Calculated properties

| Compound | Symmetry | Case | Method | Remark | Result |
|---|---|---|---|---|---|
| Mg-doped rock-salt SrO (4 Mg replacing Sr in 16 formula units) | - | SQS, no configurational averaging, zero stress, space group: P1, pseudocubic axes: a ≤ b ≤ c | PBEsol | not checked against measurements; includes local shifts around the defects | mean polar off-centring of strontium along the a axis 0.031 Å; mean Sr polar displacement along the b axis 0.067 Å; c component of the average Sr polar displacement 0.032 Å; P_ionic from formal oxidation states 13.8 μC/cm² |
| wurtzite AlN | P63mc | O on N's site next to Zr on Al's site, charge 0, spin 1, about Cs symmetry, nucleus: Zr with 4 N at 2.10 to 2.69 Å and 1 O at 2.21 Å, part of the defect and with the most spin | PBEsol on HSE06 geometries | hardly checked against measurements for such a metal; the ground state is unsure; much of the isotropic part may be the PAW potential's error; the isotropic part is numerically unsure by about 3 MHz; the orbital term is left out, and may be large; the isotropic part lacks core polarization | a_iso(⁹¹Zr) 34.4 MHz |